Q: What does PBE+U give for NdSe [Fm-3m] (using the NdTe cell parameters)?
A: The density of states within about 0.2 eV of the Fermi level is 0.089 states/eV per atom, the spin polarisation near the Fermi level is 97.44 % and the largest spin moment on one atom is 3.846 μB.
Measurements on unstrained NdSe (cubic, Fm-3m) find an ordered moment of 1.57 μB (for Nd, 4.2 K).

Task: estimate the DFT (PBE) result for α-Sc (under 3 GPa).
Answer: density of states within about 0.2 eV of the Fermi level 1.914 states/eV per atom and mean Fermi velocity 2.443 10⁵ m/s

Q: What does DFT (PBEsol) give for TlSe-type InTlTe2 [I4/mcm] (remark: doubtful)?
A: The density of states within about 0.2 eV of the Fermi level is 0.334 states/eV per atom.

Task: estimate the DFT (PBEsol) result for PbGe7 [Pmm2] (+1.5% shear strain between [100] and [010]).
Answer: density of states within about 0.2 eV of the Fermi level 0.080 states/eV per atom, energy relative to the unstrained cell 0.449 meV/atom and shear stress 0.387 GPa

Q: What does DFT (PBEsol) give for As2W [P6_222]?
A: The density of states within about 0.2 eV of the Fermi level is 0.509 states/eV per atom.

Q: What does DFT (PBEsol) give for rock-salt NZr [Fm-3m] ([110] axis strained by -2.4%, remaining dimensions unchanged)?
A: The density of states within about 0.2 eV of the Fermi level is 0.313 states/eV per atom, the mean Fermi velocity is 10.47 10⁵ m/s, the energy relative to the unstrained cell is 10.08 meV/atom and the uniaxial stress, positive in tension is -11.87 GPa.

Q: What does revTPSS give for MnO3Sb [R3m] (-1% biaxial strain parallel to (0001))?
A: The density of states within about 0.2 eV of the Fermi level is 0.135 states/eV per atom, the spin polarisation near the Fermi level is 100 % and the largest spin moment on one atom is 3.653 μB.

Q: What does r2SCAN meta-GGA give for MgP2Si [P3m1] (using the MgSiAs2 cell parameters)?
A: The density of states within about 0.2 eV of the Fermi level is 0.113 states/eV per atom.

Task: estimate the DFT-LDA result for IrZr2 [I4/mcm] (-0.5% biaxial strain parallel to (001)).
Answer: density of states within about 0.2 eV of the Fermi level 1.087 states/eV per atom, energy relative to the unstrained cell 0.925 meV/atom and mean in-plane stress, positive in tension -1.567 GPa

Task: estimate the RPBE result for CSiZr2 [Pmc2_1].
Answer: density of states within about 0.2 eV of the Fermi level 0.255 states/eV per atom

Q: What does DFT (PBEsol) give for Nb2P3Ta [Amm2]?
A: The density of states within about 0.2 eV of the Fermi level is 0.220 states/eV per atom.

Q: What does DFT (PBEsol) give for Al2Cu3Ni2 [R3m] (-2% biaxial strain parallel to (0001))?
A: The density of states within about 0.2 eV of the Fermi level is 0.488 states/eV per atom and the energy relative to the unstrained cell is 10.65 meV/atom.

Task: estimate the r2SCAN meta-GGA result for SiSn2 [Imma] ([010] axis strained by +1%, remaining dimensions unchanged).
Answer: density of states within about 0.2 eV of the Fermi level 0.057 states/eV per atom, energy relative to the unstrained cell 0.977 meV/atom and uniaxial stress, positive in tension 1.055 GPa

Q: What does DFT (PBEsol) give for NSiWZr [R3m]?
A: The density of states within about 0.2 eV of the Fermi level is 0.613 states/eV per atom and the mean Fermi velocity is 3.549 10⁵ m/s.

Q: What does MS2 give for Ti3ScN [Pm-3m] (at 1.5 GPa)?
A: The density of states within about 0.2 eV of the Fermi level is 1.097 states/eV per atom.

Q: What does PBEsol+SOC give for B1 HfN (under 4 GPa)?
A: The density of states within about 0.2 eV of the Fermi level is 0.292 states/eV per atom and the mean Fermi velocity is 11.00 10⁵ m/s.

Task: estimate the DFT-LDA result for BC3MnSc3 [Cm].
Answer: density of states within about 0.2 eV of the Fermi level 0.569 states/eV per atom, spin polarisation near the Fermi level -12.04 % and largest spin moment on one atom 1.669 μB

Task: estimate the DFT-LDA result for BrNbSb [P-6m2] (-0.5% biaxial strain parallel to (0001)).
Answer: density of states within about 0.2 eV of the Fermi level 0.690 states/eV per atom

Q: What does AM05 give for C2NbSi [R3m]?
A: The density of states within about 0.2 eV of the Fermi level is 0.469 states/eV per atom and the mean Fermi velocity is 3.363 10⁵ m/s.

Q: What does revPBE give for TaWMoP3 [P3m1] (+4.5% uniaxial strain along [0001]) (remark: doubtful: the k-mesh, or the interpolation on it, may be too coarse)?
A: The density of states within about 0.2 eV of the Fermi level is 0.421 states/eV per atom.

Q: What does GFN1-xTB (tight binding) give for corundum-type O3Ti2 [R-3c]?
A: The density of states within about 0.2 eV of the Fermi level is 1.789 states/eV per atom.

Q: What does DFT (PBEsol) give for B2CoV [I-4m2]?
A: The density of states within about 0.2 eV of the Fermi level is 0.496 states/eV per atom.

Q: What does DFT (PBE) give for BaIrO4Sr [I4mm] ((001) in-plane biaxial strain of -3%, no out-of-plane cell relaxation)?
A: The density of states within about 0.2 eV of the Fermi level is 0.484 states/eV per atom.

Task: estimate the DFT (PBEsol) result for CHfSiTa [R3m].
Answer: density of states within about 0.2 eV of the Fermi level 0.617 states/eV per atom and mean Fermi velocity 4.172 10⁵ m/s

Task: estimate the PBE+rVV10L result for Hf2MoCN2 [P3m1] (-0.5% biaxial strain in the (0001) plane).
Answer: density of states within about 0.2 eV of the Fermi level 0.346 states/eV per atom, energy relative to the unstrained cell 0.819 meV/atom and mean in-plane stress, positive in tension -2.248 GPa

Task: estimate the DFT (PBE) result for A15 Nb3Sb (-3.6% biaxial strain parallel to (001)) (remark: doubtful).
Answer: density of states within about 0.2 eV of the Fermi level 0.485 states/eV per atom

Q: What does DFT (PBE) give for Al2CdCu [P-3m1]?
A: The density of states within about 0.2 eV of the Fermi level is 0.350 states/eV per atom and the mean Fermi velocity is 9.909 10⁵ m/s.

Q: What does DFT (PBEsol) give for hexagonal CW [P-6m2] (under +2.4% shear between [1-100] and [11-20])?
A: The density of states within about 0.2 eV of the Fermi level is 0.145 states/eV per atom, the energy relative to the unstrained cell is 4.218 meV/atom and the shear stress is 5.645 GPa.

Q: What does DFT (PBEsol) give for ordered NbAs0.25P0.75 [C2] (+0.75% biaxial strain parallel to (010)) (remark: doubtful)?
A: The density of states within about 0.2 eV of the Fermi level is 0.119 states/eV per atom.

Q: What does DFT-LDA give for Mg2Pb [Fm-3m] (remark: doubtful: the k-mesh, or the interpolation on it, may be too coarse)?
A: The density of states within about 0.2 eV of the Fermi level is 0.114 states/eV per atom.

Task: estimate the r2SCAN meta-GGA result for Co2Fe3Ni [P4/mmm] (under uniaxial strain of +3% in the [001] direction) (remark: doubtful: the average over energy may be far from the value at the Fermi level itself, and can even change the other way).
Answer: density of states within about 0.2 eV of the Fermi level 0.806 states/eV per atom and spin polarisation near the Fermi level -67.52 %

Q: What does WC give for ZrPtNi2Si4 [Pm] (at 16 GPa)?
A: The density of states within about 0.2 eV of the Fermi level is 0.281 states/eV per atom.